Computed values

We ran r2SCAN-D4//ωB97X-D3(BJ) on the reaction MoO2F(g) + e⁻ → MoO2(g) + F⁻(g) (remark: not checked against measurements) and found that its thermochemical threshold at 0 K is 2.65 eV.
We ran rev-vdW-DF2 on CHC(CF3)O* → CC(CF3)O* + H* on Ir(111) (remark: this method missed its lab check) and found that its transition-state energy relative to the adsorbed reactant is 0.60 eV.